Simulation summary

According to TASK, oxygen vacancy near the a-Al2O3/a-InGa3Zn2O8 interface (d = 0.3 Å from interface 1 into a-InGa3Zn2O8, first shell 1 Al / 1 Ga / 1 Zn) (remark: one site in one model; shallow levels aren't counted; includes a wider rearrangement of the stack; a lower structure may be missing) has a most stable defect charge state with the Fermi energy at the amorphous InGa3Zn2O8 valence-band edge of 2 e and a charge state of lowest formation energy at the conduction band minimum of amorphous InGa3Zn2O8 of 0.00 e.
At the HSE06 level, defect complex V_O + 2 F near the heterointerface of an amorphous HfO2 film on amorphous InGa3Zn2O8 (0.1 Å deep in a-HfO2, measured from interface 2) (remark: one site in one model; shallow levels aren't counted; includes a wider rearrangement of the stack) shows a most stable defect charge state with the Fermi energy at the amorphous InGa3Zn2O8 valence-band edge of 2 e and a charge state of lowest formation energy at the conduction band minimum of amorphous InGa3Zn2O8 of 0.00 e.